First-principles data

Compound, Case, Functional, Remark, Shortest bond from adsorbate Se to surface Co [Å]
adsorbed H2Se on bare Co(0001), "intact molecule, surface coverage 1.19 nm^-2", RPBE, "at best metastable, as a reacted form is lower in r2SCAN+rVV10", 2.47